Simulation summary

Calculations on Mg3Zn3S2Te4 (P1, triclinic) with PBEsol+U (remark: doubtful: it includes the strain energy of another functional's geometry) yield an energy relative to the composition-weighted average of Zn3STe2 and Mg3STe2 in their Imm2 forms of 33.34 meV atom⁻¹.